Task: estimate the PBE+D3(BJ) result for Sb4S4BrI3 (space group Pm) (ε_[001] = +0.5%, uniaxial).
Answer: longest S bond length in the first coordination shell 2.687 Å and average strain perpendicular to the loading direction -0.116 %